compound, case, theory, remark, log10 of the uptake rate on Ru(10-10) over that on HfO2 (250 °C), log10 of the uptake rate on Ru(10-10) over that on HfO2 (400 °C), log10 of the uptake rate on Ru(10-10) over that on HfO2 (550 °C)
bare Ru(10-10) versus amorphous HfO2 with 6.7 OH per nm², "initial uptake of MoO2Cl2 with no inhibitor, precursor at 10 Pa", transition-state theory on optB88-vdW//r2SCAN+rVV10 (no better than guessing on published processes), "r2SCAN+rVV10 missed its lab check on sticking probabilities; first steps on ideal surfaces, not a film's selectivity; one patch of a glass that a learned potential made; this approach missed its lab check on selectivity; uptake on Ru(10-10) may be too high", 0.0, 0.0, 0.1